Formula  System  Method  O–H bond length for the most positively charged H [Å]  Zero point energy E_ZP [kJ/mol]  Number of atoms directly bonded to the ruthenium atom
aqueous [Ru(C2H8N2)(OH)(H2O)3]²⁺  octahedral, doublet, ligand bound by 2 amine N; ligand, in any protonation state: ethylenediamine  B3LYP-D4/C-PCM with no outer waters  0.972  543.3  6